Computed values

Eliashberg theory (on r2SCAN's linear response, with PBEsol's spin-orbit correction) gives orthorhombic HfNb4Mo in Pmma (spin-orbit: if heavy) a coherence length ξ of the defect-free superconductor of 20 nm, a relative spread of the superconducting gap over the Fermi surface (r2SCAN, with any SOC correction) of 30 % and an electron–phonon coupling constant times mean square phonon energy (r2SCAN, including any spin–orbit correction) of 304 meV².